- Ge2SSe3 (C2): PBE (remark: doubtful) hole mass (harmonic mean over directions) 0.539 m_e
- LaYSc2O6 (Cm), +0.75% uniaxial strain along [100]: PBEsol (remark: doubtful) hole mass (harmonic mean over directions) 1.764 m_e
- brookite TiO2 (Pbca), +0.5% biaxial strain in the (001) plane: PBE hole mass (harmonic mean over directions) 1.493 m_e [experimental value: unstrained TiO2 (anatase, I41/amd): hole mass = 0.8 m_e]
- In2AlGaO6 (Cm), +0.75% biaxial strain in the (001) plane: PBE (remark: doubtful) hole mass (harmonic mean over directions) 6.083 m_e
- WMoTe4 (P-6m2): PBE (remark: doubtful) hole mass (harmonic mean over directions) 0.557 m_e
- gallium arsenide (GaAs), +3% shear strain between [110] and [001]: LDA hole mass (harmonic mean over directions) 0.060 m_e, energy relative to the unstrained cell 3.561 meV/atom, shear stress 1.695 GPa [experimental value: unstrained GaAs (F-43m): hole mass = 0.45 m_e (300 K)]
- HfSiC2 (P3m1): r2SCAN hole mass (harmonic mean over directions) 1.086 m_e
- Al4NPAs2 (I-4): PBE+D4 hole mass (harmonic mean over directions) 1.051 m_e
- MoTe4Br (P-1), at 1 GPa: LDA (remark: doubtful) hole mass (harmonic mean over directions) 0.750 m_e
- YGaO3 (R-3c): PBE hole mass (harmonic mean over directions) 1.186 m_e
- Pb2HfTiO6 (I4/m): PBE (remark: doubtful) hole mass (harmonic mean over directions) 0.663 m_e
- BaSr2MgGe2O8 (P-3m1): r2SCAN (remark: doubtful) hole mass (harmonic mean over directions) 1.763 m_e